Compound & Space group & Theory & Volume [Å³/atom] \\
\hline
ScZr2Ga & P4/mmm & r2SCAN meta-GGA & 20.5 \\